Relaxed structures from a DFT study of Sc on Hf's site next to Si on Hf's site in HfO2 (P21/c)

They can include metastable forms, forms that only their symmetry keeps from distorting, and reference structures, such as a clean host or a free molecule. Many lattices were held, and may come from another functional. Learned potentials proposed many of the starting structures, and made any amorphous part.

A supercell with the defect (30 Hf, 64 O, 1 Sc and 1 Si atoms, charge -2, net moment 1 μB), relaxed in r2SCAN:
96
Lattice="1.7293 0 -10.4475 9.3624 0 5.2101 -5.1136 -10.3633 0.0068" pbc="T T T"
O -1.287 -8.675 -9.638
Hf 0.408 -2.386 -9.373
Hf -2.485 -10.136 -8.927
O -0.759 -6.036 -8.655
O 4.335 -0.868 -8.643
O 1.038 -9.035 -7.947
O 1.041 -3.82 -7.932
O 1.513 -6.548 -7.723
O 1.548 -1.321 -7.719
O -1.759 -9.501 -7.013
O 3.296 -4.42 -6.983
Si 4.488 -5.565 -6.948
Hf -0.018 -5.386 -6.78
Hf 5.084 -0.226 -6.751
Hf 2.143 -8.004 -6.33
Hf 7.257 -2.858 -6.318
Hf 2.182 -2.811 -6.315
O 3.89 -6.85 -6.057
O 3.923 -1.762 -6.061
O -1.197 -6.903 -6.04
O 0.607 -9.087 -5.341
O 5.709 -9.118 -5.342
O 0.618 -3.923 -5.336
O 5.792 -3.828 -5.211
O 1.112 -6.43 -5.119
O 1.116 -1.262 -5.119
O 6.218 -1.206 -5.118
O 6.323 -6.563 -4.987
O 2.944 -8.63 -4.452
O -2.185 -8.623 -4.406
O 8.11 -3.498 -4.435
O 2.921 -3.441 -4.408
Hf -0.463 -7.532 -4.132
Hf 4.698 -7.53 -4.142
Hf -0.468 -2.385 -4.136
Hf 4.688 -2.404 -4.146
Hf -3.352 -10.145 -3.674
Hf 1.766 -10.124 -3.704
Hf 1.76 -4.963 -3.702
Hf 6.843 -4.965 -3.744
O 3.477 -6.056 -3.419
O -1.6 -6.019 -3.431
O 8.595 -0.861 -3.427
O 3.49 -0.841 -3.443
O 0.193 -9.02 -2.725
O 5.306 -9.01 -2.729
O 0.195 -3.852 -2.732
O 5.274 -3.851 -2.686
O 0.7 -6.52 -2.507
O 5.775 -6.506 -2.483
O 0.672 -1.347 -2.502
O 5.801 -1.337 -2.507
O -2.627 -9.494 -1.797
O 2.519 -9.47 -1.813
O 2.491 -4.323 -1.807
O 7.61 -4.31 -1.831
Hf -0.886 -5.401 -1.523
Hf 4.223 -5.396 -1.518
Hf 4.212 -0.217 -1.541
Hf 9.34 -0.219 -1.54
Hf 1.322 -7.978 -1.064
Hf 6.441 -7.977 -1.091
Hf 1.329 -2.822 -1.07
Hf 6.432 -2.826 -1.083
O -2.066 -6.916 -0.819
O 3.023 -6.871 -0.753
O 3.051 -1.728 -0.835
O 8.158 -1.714 -0.819
O -0.238 -9.119 -0.113
O 4.872 -9.106 -0.111
O -0.267 -3.902 -0.144
O 4.86 -3.933 -0.117
O 0.228 -6.451 0.083
O 5.356 -6.43 0.068
O 5.359 -1.261 0.106
O 0.252 -1.25 0.107
O 2.074 -8.65 0.813
O 2.066 -3.456 0.812
O 7.193 -3.474 0.787
Hf 3.832 -7.563 1.104
Hf -1.329 -7.544 1.078
Hf 3.785 -2.385 1.092
Hf 0.882 -10.152 1.526
Sc 0.823 -4.948 1.463
Hf 5.958 -4.977 1.566
O 7.713 -0.883 1.795
O 2.582 -6.103 1.918
O 4.53 -3.748 2.446
O 4.398 -9.074 2.497
O 5.075 -6.638 2.583
O 4.922 -1.291 2.737
O 1.634 -9.475 3.411
O 6.763 -4.329 3.423
Hf 8.46 -0.231 3.692
Hf 5.529 -7.932 4.12
O 7.27 -1.715 4.407

A supercell with the defect (30 Hf, 64 O, 1 Sc and 1 Si atoms, charge -2, net moment 1 μB), relaxed in HSE06:
96
Lattice="1.7293 0 -10.4475 9.3624 0 5.2101 -5.1136 -10.3633 0.0068" pbc="T T T"
O -1.278 -8.69 -9.655
Hf 0.404 -2.386 -9.373
Hf -2.48 -10.135 -8.927
O -0.769 -6.052 -8.638
O 4.326 -0.883 -8.627
O 1.049 -9.036 -7.955
O 1.05 -3.821 -7.938
O 1.5 -6.548 -7.715
O 1.538 -1.319 -7.709
O -1.749 -9.485 -7.03
O 3.302 -4.411 -6.997
Si 4.479 -5.569 -6.946
Hf -0.023 -5.387 -6.78
Hf 5.079 -0.227 -6.75
Hf 2.144 -8.007 -6.331
Hf 7.265 -2.857 -6.318
Hf 2.183 -2.812 -6.312
O -1.207 -6.887 -6.023
O 3.876 -6.836 -6.041
O 3.913 -1.749 -6.045
O 0.616 -9.083 -5.349
O 5.72 -9.115 -5.35
O 0.628 -3.922 -5.342
O 5.807 -3.814 -5.205
O 1.101 -6.431 -5.111
O 1.105 -1.264 -5.11
O 6.205 -1.202 -5.109
O 6.313 -6.566 -4.977
O 2.952 -8.645 -4.468
O 8.127 -3.519 -4.455
O -2.176 -8.638 -4.422
O 2.93 -3.456 -4.423
Hf -0.466 -7.532 -4.132
Hf 4.695 -7.531 -4.14
Hf -0.472 -2.386 -4.134
Hf 4.686 -2.404 -4.146
Hf -3.347 -10.145 -3.673
Hf 1.771 -10.123 -3.704
Hf 1.764 -4.963 -3.701
Hf 6.848 -4.962 -3.744
O 3.468 -6.071 -3.403
O -1.606 -6.034 -3.414
O 3.48 -0.854 -3.426
O 8.584 -0.878 -3.41
O 0.204 -9.021 -2.733
O 5.316 -9.012 -2.737
O 0.206 -3.854 -2.739
O 5.282 -3.856 -2.69
O 0.691 -6.518 -2.499
O 5.764 -6.507 -2.476
O 0.662 -1.346 -2.493
O 5.789 -1.338 -2.499
O -2.617 -9.478 -1.813
O 2.528 -9.456 -1.828
O 2.501 -4.309 -1.821
O 7.62 -4.293 -1.849
Hf -0.888 -5.401 -1.522
Hf 4.22 -5.397 -1.517
Hf 4.208 -0.217 -1.542
Hf 9.335 -0.222 -1.539
Hf 1.327 -7.978 -1.063
Hf 6.445 -7.977 -1.091
Hf 1.335 -2.822 -1.069
Hf 6.435 -2.828 -1.082
O -2.078 -6.899 -0.801
O 3.043 -1.711 -0.819
O 8.148 -1.699 -0.801
O 3.013 -6.857 -0.737
O -0.254 -3.901 -0.151
O -0.227 -9.118 -0.12
O 4.882 -9.105 -0.118
O 4.87 -3.933 -0.123
O 0.216 -6.454 0.09
O 5.346 -6.432 0.073
O 0.241 -1.251 0.115
O 5.35 -1.263 0.114
O 2.084 -8.666 0.797
O 2.078 -3.466 0.796
O 7.203 -3.489 0.77
Hf 3.831 -7.564 1.104
Hf -1.335 -7.544 1.078
Hf 3.783 -2.384 1.092
Hf 0.887 -10.152 1.527
Sc 0.827 -4.949 1.463
Hf 5.963 -4.979 1.568
O 7.704 -0.899 1.813
O 2.571 -6.121 1.932
O 4.549 -3.739 2.437
O 4.406 -9.078 2.49
O 5.066 -6.639 2.584
O 4.912 -1.285 2.746
O 1.642 -9.462 3.396
O 6.774 -4.315 3.407
Hf 8.457 -0.231 3.692
Hf 5.532 -7.929 4.121
O 7.262 -1.7 4.425

A supercell with the defect (30 Hf, 64 O, 1 Sc and 1 Si atoms, charge -2, net moment 1 μB), relaxed in PBEsol:
96
Lattice="1.7293 0 -10.4475 9.3624 0 5.2101 -5.1136 -10.3633 0.0068" pbc="T T T"
O -1.287 -8.673 -9.641
Hf 0.41 -2.383 -9.372
Hf -2.488 -10.131 -8.928
O -0.762 -6.036 -8.654
O 4.333 -0.868 -8.643
O 1.039 -9.035 -7.948
O 1.041 -3.822 -7.932
O 1.514 -6.547 -7.727
O 1.547 -1.324 -7.721
O -1.755 -9.5 -7.016
Si 4.53 -5.552 -6.951
O 3.302 -4.414 -6.991
Hf -0.014 -5.391 -6.779
Hf 5.087 -0.229 -6.751
Hf 2.148 -8.003 -6.333
Hf 7.254 -2.862 -6.317
Hf 2.182 -2.818 -6.317
O 3.899 -6.848 -6.058
O 3.921 -1.759 -6.058
O -1.2 -6.902 -6.038
O 0.611 -9.088 -5.341
O 5.71 -9.119 -5.34
O 0.619 -3.924 -5.335
O 5.784 -3.84 -5.219
O 1.112 -6.429 -5.122
O 1.115 -1.262 -5.121
O 6.219 -1.209 -5.121
O 6.321 -6.557 -4.991
O 2.947 -8.628 -4.455
O -2.182 -8.625 -4.408
O 8.106 -3.497 -4.437
O 2.924 -3.441 -4.411
Hf -0.461 -7.528 -4.134
Hf 4.7 -7.524 -4.143
Hf -0.466 -2.381 -4.136
Hf 4.69 -2.399 -4.146
Hf -3.355 -10.141 -3.676
Hf 1.766 -10.118 -3.707
Hf 1.758 -4.958 -3.704
Hf 6.841 -4.961 -3.742
O 3.475 -6.055 -3.418
O -1.608 -6.023 -3.427
O 8.593 -0.861 -3.428
O 3.487 -0.843 -3.441
O 0.194 -9.019 -2.724
O 5.307 -9.01 -2.727
O 0.195 -3.851 -2.73
O 5.274 -3.851 -2.686
O 0.697 -6.52 -2.511
O 5.774 -6.507 -2.483
O 0.67 -1.348 -2.504
O 5.8 -1.339 -2.511
O -2.625 -9.494 -1.798
O 2.52 -9.472 -1.816
O 2.492 -4.324 -1.809
O 7.612 -4.311 -1.831
Hf -0.885 -5.406 -1.522
Hf 4.223 -5.402 -1.517
Hf 4.212 -0.223 -1.542
Hf 9.342 -0.225 -1.54
Hf 1.318 -7.984 -1.067
Hf 6.438 -7.983 -1.092
Hf 1.324 -2.828 -1.07
Hf 6.43 -2.83 -1.084
O -2.071 -6.915 -0.818
O 3.022 -6.877 -0.758
O 3.048 -1.729 -0.833
O 8.155 -1.715 -0.819
O -0.239 -9.121 -0.113
O 4.872 -9.109 -0.11
O -0.269 -3.904 -0.141
O 4.86 -3.935 -0.113
O 0.227 -6.449 0.081
O 5.356 -6.431 0.071
O 5.356 -1.262 0.102
O 0.25 -1.25 0.105
O 2.074 -8.651 0.81
O 2.064 -3.456 0.81
O 7.193 -3.473 0.786
Hf 3.83 -7.558 1.103
Hf -1.327 -7.539 1.077
Hf 3.783 -2.383 1.092
Hf 0.879 -10.148 1.524
Sc 0.824 -4.945 1.468
Hf 5.954 -4.972 1.564
O 7.711 -0.882 1.795
O 2.58 -6.098 1.904
O 4.4 -9.07 2.499
O 4.513 -3.759 2.454
O 5.051 -6.623 2.596
O 4.92 -1.298 2.732
O 1.635 -9.478 3.409
O 6.763 -4.326 3.42
Hf 8.461 -0.237 3.692
Hf 5.524 -7.938 4.119
O 7.267 -1.717 4.408

A supercell with the defect (30 Hf, 64 O, 1 Sc and 1 Si atoms, charge -2, net moment 1 μB), relaxed in RPBE:
96
Lattice="1.7293 0 -10.4475 9.3624 0 5.2101 -5.1136 -10.3633 0.0068" pbc="T T T"
O -1.307 -8.643 -9.606
Hf 0.41 -2.388 -9.376
Hf -2.491 -10.135 -8.927
O -0.74 -6.003 -8.691
O 4.355 -0.838 -8.676
O 1.026 -9.031 -7.94
O 1.034 -3.821 -7.926
O 1.533 -6.544 -7.739
O 1.563 -1.329 -7.732
O -1.78 -9.535 -6.982
Si 4.556 -5.539 -6.957
O 3.306 -4.428 -6.96
Hf -0.014 -5.387 -6.783
Hf 5.089 -0.224 -6.754
Hf 2.154 -7.992 -6.333
Hf 7.239 -2.865 -6.316
Hf 2.187 -2.815 -6.32
O -1.178 -6.936 -6.074
O 3.931 -6.866 -6.096
O 3.944 -1.787 -6.092
O 0.6 -9.091 -5.334
O 5.695 -9.122 -5.334
O 0.605 -3.927 -5.331
O 5.755 -3.866 -5.231
O 1.127 -6.425 -5.132
O 1.131 -1.258 -5.131
O 6.236 -1.213 -5.129
O 6.33 -6.546 -5.01
O -2.205 -8.596 -4.377
O 2.93 -8.596 -4.427
O 8.071 -3.457 -4.399
O 2.9 -3.408 -4.378
Hf 4.702 -7.522 -4.152
Hf -0.462 -7.532 -4.136
Hf -0.464 -2.385 -4.14
Hf 4.689 -2.404 -4.149
Hf -3.358 -10.147 -3.677
Hf 1.764 -10.122 -3.708
Hf 1.755 -4.961 -3.705
Hf 6.835 -4.966 -3.744
O -1.591 -5.992 -3.462
O 3.51 -0.813 -3.476
O 8.617 -0.827 -3.463
O 3.494 -6.025 -3.449
O 0.177 -9.016 -2.718
O 5.291 -9.004 -2.722
O 0.178 -3.849 -2.724
O 5.259 -3.845 -2.681
O 0.71 -6.524 -2.521
O 5.789 -6.508 -2.492
O 0.685 -1.352 -2.514
O 5.818 -1.34 -2.52
O -2.648 -9.528 -1.766
O 2.5 -9.499 -1.787
O 2.469 -4.355 -1.778
O 7.59 -4.343 -1.798
Hf -0.885 -5.402 -1.525
Hf 4.223 -5.398 -1.519
Hf 4.213 -0.221 -1.544
Hf 9.346 -0.22 -1.544
Hf 1.314 -7.979 -1.067
Hf 6.435 -7.98 -1.091
Hf 1.321 -2.825 -1.07
Hf 6.428 -2.825 -1.083
O -2.045 -6.952 -0.854
O 3.07 -1.764 -0.867
O 8.176 -1.744 -0.854
O 3.041 -6.903 -0.786
O -0.254 -9.124 -0.106
O 4.855 -9.111 -0.103
O -0.286 -3.909 -0.134
O 4.844 -3.938 -0.104
O 0.245 -6.442 0.075
O 5.369 -6.428 0.067
O 5.369 -1.259 0.094
O 0.264 -1.247 0.095
O 2.05 -8.617 0.843
O 2.04 -3.431 0.839
O 7.168 -3.442 0.82
Hf 3.826 -7.558 1.106
Hf -1.323 -7.541 1.075
Hf 3.781 -2.393 1.093
Hf 0.877 -10.153 1.524
Sc 0.827 -4.951 1.474
Hf 5.947 -4.975 1.569
O 7.734 -0.85 1.76
O 2.604 -6.058 1.883
O 4.386 -9.065 2.506
O 4.473 -3.781 2.47
O 5.057 -6.621 2.599
O 4.934 -1.31 2.723
O 1.616 -9.504 3.439
O 6.737 -4.357 3.454
Hf 8.46 -0.237 3.69
Hf 5.523 -7.936 4.119
O 7.284 -1.75 4.373
